{"compound": "ScSeBr", "space_group": "P2₁/m", "method": "a calculation of effective masses (r2SCAN on HSE06+D3's structure, without spin-orbit coupling)", "m_h* along the lightest direction [m₀]": 0.56, "largest principal effective mass of holes [m₀]": 3.59, "VB1–VB2 splitting at the VBM [eV]": 0.51, "closest approach in energy of the next band to the lowest conduction band in the vicinity of the CBM [eV]": 0.00, "minimum splitting between the top two valence bands near the VBM [eV]": 0.07}
{"compound": "PdSiS3", "space_group": "Pmma", "method": "a calculation of effective masses (r2SCAN on HSE06+D3's structure, without spin-orbit coupling)", "m_h* along the lightest direction [m₀]": 0.52, "largest principal effective mass of holes [m₀]": 15.82, "VB1–VB2 splitting at the VBM [eV]": 0.69, "closest approach in energy of the next band to the lowest conduction band in the vicinity of the CBM [eV]": 0.73, "minimum splitting between the top two valence bands near the VBM [eV]": 0.26, "splitting between the spin-up and spin-down conduction band minima [eV]": 0.00}
{"compound": "Mg₂ZnTeO₆", "space_group": "R3", "method": "a calculation of effective masses (r2SCAN on HSE06's structure, without spin-orbit coupling)", "m_h* along the lightest direction [m₀]": 2.26, "largest principal effective mass of holes [m₀]": 4.17, "VB1–VB2 splitting at the VBM [eV]": 0.31, "closest approach in energy of the next band to the lowest conduction band in the vicinity of the CBM [eV]": 4.32, "minimum splitting between the top two valence bands near the VBM [eV]": 0.11}
{"compound": "ordered Mg₀.₅Zn₀.₅GeO₃", "space_group": "R3", "method": "a calculation of effective masses (r2SCAN on HSE06's structure, without spin-orbit coupling)", "m_h* along the lightest direction [m₀]": 1.93, "largest principal effective mass of holes [m₀]": 4.77, "VB1–VB2 splitting at the VBM [eV]": 0.26, "closest approach in energy of the next band to the lowest conduction band in the vicinity of the CBM [eV]": 3.53, "minimum splitting between the top two valence bands near the VBM [eV]": 0.04, "splitting between the spin-up and spin-down conduction band minima [eV]": 0.00}
{"compound": "TlScGa₂O₆", "space_group": "Cm", "method": "a calculation of effective masses (r2SCAN on HSE06's structure, without spin-orbit coupling)", "m_h* along the lightest direction [m₀]": 1.28, "largest principal effective mass of holes [m₀]": 38.07, "VB1–VB2 splitting at the VBM [eV]": 0.22, "closest approach in energy of the next band to the lowest conduction band in the vicinity of the CBM [eV]": 2.67, "minimum splitting between the top two valence bands near the VBM [eV]": 0.05}
{"compound": "ordered W₀.₅Mo₀.₅O₃", "space_group": "Pm", "method": "r2SCAN+D4", "m_h* along the lightest direction [m₀]": 1.01, "VB1–VB2 splitting at the VBM [eV]": 0.02, "average in-plane m_e* [m₀]": 0.61}
{"compound": "ordered Ga₁.₅Al₀.₅O₃", "space_group": "R3", "method": "a calculation of effective masses (r2SCAN on HSE06's structure, without spin-orbit coupling)", "m_h* along the lightest direction [m₀]": 1.98, "largest principal effective mass of holes [m₀]": 2.35, "VB1–VB2 splitting at the VBM [eV]": 0.21, "closest approach in energy of the next band to the lowest conduction band in the vicinity of the CBM [eV]": 3.41, "minimum splitting between the top two valence bands near the VBM [eV]": 0.06}
{"compound": "Th2N2S", "space_group": "P-3m1", "method": "a calculation of effective masses (r2SCAN on HSE06's structure, without spin-orbit coupling)", "m_h* along the lightest direction [m₀]": 0.66, "largest principal effective mass of holes [m₀]": 34.9, "VB1–VB2 splitting at the VBM [eV]": 1.72, "closest approach in energy of the next band to the lowest conduction band in the vicinity of the CBM [eV]": 1.57, "minimum splitting between the top two valence bands near the VBM [eV]": 0.84, "average effective mass of the heavier carrier (r2SCAN) [m₀]": 0.98}